Compound; System; Theory; Remark; log10 of the equilibrium fractional coverage by the intact molecule at 250 °C, ignoring reactions
β-Si3N4(0001) with 6.0 OH and 6.0 NH per nm², carrying the product of O-H* + MoO2(acac)2 → O-MoO2(acac)* + Hacac; H2 adsorbed, 1.50 nm² cell, gas at 10 Pa; transition-state theory on HSE06-D3(BJ)//r²SCAN+rVV10; "not checked against measurements; the slab has a lower form"; -7.3
amorphous HfO2 with 6.7×10¹⁴ OH/cm²; PCl3 adsorbed, 1.19 nm² cell, gas at 10 Pa; transition-state theory on HSE06-D3(BJ)//r²SCAN+rVV10; "not checked against measurements; one patch of a glass that a learned potential made"; -3.8
amorphous SiO2 with 4.1×10¹⁴ OH/cm²; "bis(ethylcyclopentadienyl)ruthenium adsorbed on a full inhibitor layer of tris(dimethylamino)(methyl)silane (bound by SiMe(NMe2)3 + H* → SiC5H15N2* + C2H7N; 1.4 per nm²), 1.45 nm² cell, gas at 10 Pa"; transition-state theory on ωB97M-V//r²SCAN+rVV10; "not checked against measurements; one patch of a glass that a learned potential made; the slab has a lower form; with estimated vibrations"; -5.4
amorphous Al2O3 with 7.2×10¹⁴ OH/cm²; "tricarbonyl(trimethylenemethane)ruthenium adsorbed on a full inhibitor layer of (dimethylamino)trimethylsilane (bound by SiMe3(NMe2) + H* → SiC3H9* + C2H7N; 2.7 per nm²), less one molecule per cell,, 1.11 nm² cell, gas at 10 Pa"; transition-state theory on HSE06-D3(BJ)//r²SCAN+rVV10; "not checked against measurements; one patch of a glass that a learned potential made; the slab has a lower form; with estimated vibrations"; -6.6
native-oxide model for ruthenium consisting of a disordered RuO2 layer on Ru(0001) with 3.8 OH per square nanometre; "tricarbonyl(trimethylenemethane)ruthenium adsorbed on a full inhibitor layer of (dimethylamino)trimethylsilane (bound by SiMe3(NMe2) + H* → SiC3H9* + C2H7N; 2.5 per nm²), less one molecule per cell,, 1.57 nm² cell, gas at 10 Pa"; transition-state theory on r²SCAN+rVV10; "not checked against measurements; one patch of a glass that a learned potential made; with estimated vibrations"; -7.3
bare W(110); acetic acid adsorbed, 1.13 nm² cell, gas at 10 Pa; transition-state theory on r²SCAN+rVV10; the adsorbed molecule has a nearly broken bond; 0.0
Si(100)-(2×1), with one H on each dimer atom, carrying the product of Mo(CO)6 → Mo(CO)5* + CO; H2 adsorbed, 1.18 nm² cell, gas at 10 Pa; transition-state theory on optB88-vdW//r²SCAN+rVV10; not checked against measurements; -6.8
bare Mo(110) slab; "dicarbonyl(methylcyclopentadienyl)(nitrosyl)molybdenum adsorbed on a full inhibitor layer of bis(dimethylamino)dimethylsilane (bound by SiMe2(NMe2)2 → SiC6H17N2* + ½ H2; 2.0 per nm²), less one molecule per cell,, 1.54 nm² cell, gas at 10 Pa"; transition-state theory on rev-vdW-DF2//r²SCAN+rVV10; "not checked against measurements; the adsorbed molecule has taken so much charge that it has all but reacted; with estimated vibrations"; 0.0
bare Ru(0001); FC6H4NH2 adsorbed, 1.01 nm² cell, gas at 10 Pa; transition-state theory on r²SCAN+rVV10; -; 0.0
amorphous WO3 slab with a surface OH density of 4.1 per nm², modeling the native oxide on tungsten; "bis(ethylcyclopentadienyl)ruthenium adsorbed on a full inhibitor layer of (dimethylamino)trimethylsilane (bound by SiMe3(NMe2) + H* → SiC3H9* + C2H7N; 2.7 per nm²), 1.46 nm² cell, gas at 10 Pa"; transition-state theory on HSE06-D3(BJ)//r²SCAN+rVV10; "not checked against measurements; one patch of a glass that a learned potential made; with estimated vibrations"; -8.0
hydroxylated ZrO2(-111) in the monoclinic phase, with 4.5 bridging OH/nm²; "tricarbonyl(trimethylenemethane)ruthenium adsorbed on a full inhibitor layer of acetylacetone (enol) (bound by Hacac + OH* → C5H7O2* + H2O; 3.0 per nm²), 1.33 nm² cell, gas at 10 Pa"; transition-state theory on HSE06-D3(BJ)//r²SCAN+rVV10; "not checked against measurements; with estimated vibrations"; -9.7
clean (100)-oriented TiN surface; "(benzene)(1,3-cyclohexadiene)ruthenium adsorbed on a full inhibitor layer of bis(dimethylamino)dimethylsilane (bound by SiMe2(NMe2)2 → SiC4H12N* + C2H6N*; 1.1 per nm²), less one molecule per cell,, 1.78 nm² cell, gas at 10 Pa"; transition-state theory on r²SCAN+rVV10; "not checked against measurements; with estimated vibrations"; -5.5
bare Cu(111) slab; "HfCl4 adsorbed on a full inhibitor layer of acetic acid (bound by AcOH → C2H3O2* + ½ H2; 6.7 per nm²), less one molecule per cell,, 1.48 nm² cell, gas at 10 Pa"; transition-state theory on rev-vdW-DF2//r²SCAN+rVV10; "not checked against measurements; the inhibitors move aside, over an unknown barrier; with estimated vibrations"; 0.0
clean (100)-oriented TiC surface; "HfCl4 adsorbed on a full inhibitor layer of butanethiol (bound by BuSH → C4H9S* + H*; 2.5 per nm²), 1.21 nm² cell, gas at 10 Pa"; transition-state theory on optB88-vdW//r²SCAN+rVV10; "not checked against measurements; with estimated vibrations"; 0.0
AlN(0001), with NH2 on three in four of the top Al atoms and NH3 on the rest, carrying the product of N-H* + MoOCl4 → N-MoOCl3* + HCl; H2 adsorbed, 1.00 nm² cell, gas at 10 Pa; transition-state theory on rev-vdW-DF2//r²SCAN+rVV10; "not checked against measurements; the polar slab has an unscreened field; the precursor's own reaction is doubtful; the reference surface relaxed to a lower form"; -7.5
amorphous Si2N2O with 1.7 NH2, 3.4 OH and 3.4 NH per nm²; HfCl4 adsorbed, 1.18 nm² cell, gas at 10 Pa; transition-state theory on optB88-vdW//r²SCAN+rVV10; "not checked against measurements; includes a surface proton's move; one patch of a glass that a learned potential made; the slab has a lower form"; 0.0